First-principles data

compound, case, theory, remark, (+2/+1) charge transition level above the a-Si₃N₄ VBM [eV]
extra C atom at an interstitial site near the SiO₂/Si₃N₄ interface, "1.3 Å into the amorphous SiO2 from interface 2, bonded to 1 N + 1 O + 1 Si at charge +2, bonded to 1 O + 2 Si at charge -2", DFT-r2SCAN, one site in one model; one charge is only metastable; its depth differs with its charge; the same calculation in HSE06 missed its lab check, -0.13